NbOBrI2 (space group C2) by rVV10 → Voigt–Reuss–Hill shear modulus 11.57 GPa, E_Hill 29.24 GPa, Poisson's ratio (Hill) 0.263